{"compound": "(10-11)-oriented PuNi3-type YIr3 surface", "method": "DFT-r2SCAN", "surface energy γ [J/m^2]": 2.13}